Calculated properties

Crystal & Space group & Theory & Result \\
\hline
Ti$_2$ScN$_3$ & P$\bar{3}$m1 & PBEsol & density 5.15 g/cm3; energy above the convex hull of competing phases 0 meV atom⁻¹; D(E$_F$) 0.33 per eV per atom \\
CuCdVO4 & Cmcm & r2SCAN+U+rVV10 & density 5.57 g/cm3; energy above the convex hull of competing phases 9 meV atom⁻¹ \\